Computed values

Sb3Ga2N4As (R3m) by PBEsol+D3(BJ) => average DOS within approximately ±0.2 eV of the Fermi level 0.271 states/eV per atom
CuInPd2 (Fm-3m) by GGA-PBEsol => average DOS within approximately ±0.2 eV of the Fermi level 0.404 states/eV per atom, average Fermi velocity 8.046 10⁵ m/s
AsTa (Immm) by AM05 => average DOS within approximately ±0.2 eV of the Fermi level 0.504 states/eV per atom, average Fermi velocity 5.007 10⁵ m/s
MgHfAu2 (Fm-3m) by WC => average DOS within approximately ±0.2 eV of the Fermi level 0.495 states/eV per atom, average Fermi velocity 6.626 10⁵ m/s